First-principles data

When MgCd3SeS3 (#38) is calculated with LDA (remark: doubtful), the mean electronic relative permittivity is 6.148 and the long-wavelength refractive index (mean over directions) is 2.479.
When Rb2ZrF4Cl2 (C2/m) (on the lattice of Rb2TiF4Cl2) is calculated with r2SCAN+D3(BJ), the mean electronic relative permittivity is 2.417 and the long-wavelength refractive index (mean over directions) is 1.555.
When CdGa2Se4 (#111) is calculated with HLE16, the mean electronic relative permittivity is 5.505 and the long-wavelength refractive index (mean over directions) is 2.346. In experiments on CdGa2Se4 (I-4), the electronic permittivity is 6.2 (along c).
We ran r²SCAN on HfTiRuPtSb2 (#9) (uniaxial strain ∥ [010]: +2.4%, transverse dimensions constant) (remark: doubtful) and found that its mean electronic relative permittivity is 17.13 and its long-wavelength refractive index (mean over directions) is 4.139.
When K2NaAgO2 (P-4m2) is calculated with r²SCAN (remark: doubtful), the mean electronic relative permittivity is 3.928 and the long-wavelength refractive index (mean over directions) is 1.982.
When CaTlO6Br (#149) is calculated with GAM (remark: doubtful), the mean electronic relative permittivity is 4.503 and the long-wavelength refractive index (mean over directions) is 2.122.
When Cs2KTl3I6 (Cm) is calculated with PBEsol, the mean electronic relative permittivity is 4.088 and the long-wavelength refractive index (mean over directions) is 2.022.
When KCaSb (#194) is calculated with PBEsol (remark: doubtful), the mean electronic relative permittivity is 9.012, the mean lattice thermal conductivity at 300 K is 1.736 W/(m K), the lattice thermal conductivity across the c axis at 300 K is 1.859 W/(m K), the lattice thermal conductivity along the c axis at 300 K is 1.489 W/(m K), the mean lattice thermal conductivity at 300 K with a single isotope of each element is 1.745 W/(m K) and the long-wavelength refractive index (mean over directions) is 3.002.
When CaIn2TiO6 (#146) is calculated with r2SCAN+D3(BJ)-ATM, the mean electronic relative permittivity is 4.549, the long-wavelength refractive index (mean over directions) is 2.133 and the birefringence (extraordinary less ordinary index) is -0.079.
When ordered In0.4Al0.6N (#160) (+2% equibiaxial strain in (0001)) is calculated with PBEsol (remark: doubtful), the mean electronic relative permittivity is 6.131 and the long-wavelength refractive index (mean over directions) is 2.476.
When RbLiZnS2 (#15) ((100) in-plane biaxial strain of +4.5%, no out-of-plane cell relaxation) is calculated with r2SCAN+D4, the mean electronic relative permittivity is 3.920 and the long-wavelength refractive index (mean over directions) is 1.980.
When La2Al2SeS3 (Pm) is calculated with PBEsol (remark: doubtful), the mean electronic relative permittivity is 13.74 and the long-wavelength refractive index (mean over directions) is 3.707.